{"compound": "SrYBS₄", "space_group": "P2₁/m", "method": "r2SCAN", "mean Bader charge (Sr) [e]": 1.58, "mean Bader charge (Y) [e]": 2.04, "mean Bader charge (B) [e]": 1.62, "mean Bader charge (S) [e]": -1.31}
{"compound": "Mg2(SO3)(SO4)", "space_group": "P-1", "method": "r2SCAN", "electrons per atom (filled shells, S 3p)": 1.6, "band centre from the valence band top (filled shells, S 3p) [eV]": -6.12, "electrons per atom (filled shells, O 2p)": 5.0, "band centre from the valence band top (filled shells, O 2p) [eV]": -3.93}
{"compound": "Na₂Ca₂Ta₃O₁₀", "space_group": "I4/mmm", "method": "r2SCAN", "calculated band gap [eV]": 0.00}
{"compound": "LaPd2Al", "space_group": "R-3m", "method": "r2SCAN", "elastic constant (C11) [GPa]": 150, "elastic constant (C12) [GPa]": 71.0, "elastic constant (C13) [GPa]": 66.8, "elastic constant (C33) [GPa]": 111, "elastic constant (C44) [GPa]": 23.8, "elastic constant (C14) [GPa]": -4.8}
{"compound": "YNi2P2", "space_group": "P4/nmm", "method": "r2SCAN", "states at the Fermi level per eV per atom of its element (Y 4d)": 0.26, "states at the Fermi level per eV per atom of its element (Ni 3d)": 0.37, "states at the Fermi level per eV per atom of its element (P 3p)": 0.19}
{"compound": "Co₉FeO₂₀", "space_group": "P1̄", "method": "r²SCAN+U+rVV10", "electron mass within layers [m_e]": 23, "electron density of states mass [m_e]": 11, "effective density of conduction states at 300 K [per cm³]": 9.5e+20, "distance to the next conduction band of its spin [eV]": 0.15, "hole mass [m_e]": 21, "hole mass within layers [m_e]": 14}
{"compound": "Hf₂Ti₄In₃N₃", "space_group": "C2/c", "method": "r2SCAN", "calculated band gap [eV]": 0.00}
{"compound": "C17H15ClO", "space_group": "P-1", "method": "r2SCAN", "r2SCAN gap without the coupling [eV]": 2.20}
{"compound": "ScTaSbO₆", "space_group": "P4₂nm", "method": "r2SCAN", "mean Bader basin volume (Sc) [Å³]": 8.4, "mean Bader basin volume (Ta) [Å³]": 9.4, "mean Bader basin volume (Sb) [Å³]": 11.3, "mean Bader basin volume (O) [Å³]": 13.4}
{"compound": "KPbPu₂Cl₈", "space_group": "P2/m", "method": "r²SCAN+U", "net moment [μB/atom]": 0.92}
{"compound": "Li3CeSb2", "space_group": "P-3m1", "method": "r2SCAN", "net moment [μB/atom]": 0.00}
{"compound": "C₆H₈ClN₃O₅", "space_group": "P1̄", "method": "r²SCAN+rVV10", "energy of formation [eV/atom]": -0.18}
{"compound": "HgInVCl₆", "space_group": "C2", "method": "r²SCAN+U+rVV10 shifted to the HSE06 gap", "calculated onset above band gap [eV]": 0.05, "onset of direct absorption at 10 per μm [eV]": 1.45, "direct absorption at 589 nm [per μm]": 0.00, "efficiency of an ideal solar cell 0.5 μm thick by direct absorption [%]": 15.9}
{"compound": "YMg₃₀CoO₃₂", "space_group": "P4/mmm", "method": "r²SCAN+U shifted to the HSE06 gap", "refractive index at long wavelengths": 1.75, "electronic permittivity": 3.05, "refractive index at 589 nm": 1.77, "birefringence at long wavelengths": 0.002, "birefringence at 589 nm": 0.002, "onset of direct absorption at 1 per μm [eV]": 3.87}
{"compound": "LiLa4AlO8", "space_group": "Cmmm", "method": "r²SCAN with spin–orbit coupling", "valence spin splitting [meV]": 0.00, "valence spin splitting coefficient α [eV Å]": 0.00, "conduction spin splitting [meV]": 0.00, "conduction spin splitting coefficient α [eV Å]": 0.00}
{"compound": "Ta₃GeB", "space_group": "Cmcm", "method": "r2SCAN", "colour CIELAB (L*)": 76, "colour CIELAB (a*)": 1, "colour CIELAB (b*)": 4, "colour CIELAB (C*)": 4}
{"compound": "BaIrCu2", "space_group": "R-3m", "method": "r2SCAN", "energy of formation [eV/atom]": -0.09}
{"compound": "Cs₃Sc(AsO₄)₂", "space_group": "P3̄m1", "method": "r2SCAN", "electron density of states mass [m_e]": 0.71, "effective density of conduction states at 300 K [per cm³]": 1.5e+19, "distance to the next conduction band [eV]": 0.65, "hole mass [m_e]": 4.7, "hole density of states mass [m_e]": 9.9, "effective density of valence states at 300 K [per cm³]": 7.8e+20}
{"compound": "Cs₂InAs", "space_group": "Amm2", "method": "r²SCAN+rVV10", "electrons per atom (filled shells, Cs 5p)": 5.9, "band centre from the valence band top (filled shells, Cs 5p) [eV]": -9.96, "electrons per atom (filled shells, In 5s)": 1.5, "band centre from the valence band top (filled shells, In 5s) [eV]": -4.51, "electrons per atom (filled shells, In 5p)": 1.9, "electrons per atom (filled shells, As 4s)": 1.7}
{"compound": "LaY₇", "space_group": "Fm3̄m", "method": "r2SCAN", "plasma frequency [eV]": 2.17, "rms Fermi velocity [×10⁵ m/s]": 2.12, "resistivity times mean free path [×10⁻¹⁶ Ω m²]": 24.7}
{"compound": "KMgAlH₆", "space_group": "P312", "method": "r²SCAN with spin–orbit coupling", "r2SCAN gap with the coupling [eV]": 3.57}
{"compound": "Sr₂Pd₅Au₁₂", "space_group": "R3̄m", "method": "r2SCAN", "energy of formation [eV/atom]": -0.37}
{"compound": "Hf₂ZrFe₄Si₄", "space_group": "Immm", "method": "r2SCAN", "mean Bader basin volume (Hf) [Å³]": 12.9, "mean Bader basin volume (Zr) [Å³]": 14.4, "mean Bader basin volume (Fe) [Å³]": 13.0, "mean Bader basin volume (Si) [Å³]": 17.0}
{"compound": "Ti₄AuSiC₂", "space_group": "P6̄m2", "method": "r2SCAN", "absorption of a small sphere in water (400 to 700 nm) [μm²/μm³]": 15, "absorption of a small sphere in water (700 to 1350 nm) [μm²/μm³]": 5.1}